First-principles data

We ran HSE06 on Al4GeO8 in C2/m and found that its HSE06 Young's modulus is 275 GPa, its elastic shear modulus μ at the HSE06 level is 109 GPa and its volumetric elastic modulus is 194 GPa.